[DFT-r2SCAN] SiO2 layer on Si0.75Ge0.25(001) strained to match silicon in-plane, Si dangling bond (backed by two Si and one Ge, a centre of the Pb family) with added CH3 near the interface, at a depth of 0.9 Å in the Si0.75Ge0.25 from interface 1 (remark: one site in one model; the site was built around H, so may be tight; a lower structure may be missing; its depth differs with its charge; not checked against measurements): passivation reaction energy (negative if exothermic) exchanging atoms with graphite and H2 molecules (Fermi level at mid-gap of Si0.75Ge0.25) = -1.83 eV, energy of passivation by CH4 with release of 1/2 H2 (exothermic if negative), Fermi level at mid-gap of Si0.75Ge0.25 = -0.59 eV
[DFT-r2SCAN] a Si dangling bond (backed by two Si and one O) with added CH3 near the interface of HfO2/SiO2 on Si(001), 0.5 Å into the Si from interface 4, the lower (001) face of Si against SiO2 (remark: one site in one model; the site was built around H, so may be tight; a lower structure may be missing; its depth differs with its charge; not checked against measurements): passivation reaction energy (negative if exothermic) exchanging atoms with graphite and H2 molecules (Fermi level at mid-gap of Si) = -2.31 eV, passivation energy with CH4, releasing 1/2 H2 (negative if exothermic, Fermi level at Si midgap) = -1.07 eV